r2SCAN+U run on GeW9O30 in #2 finished: bulk modulus = 41 GPa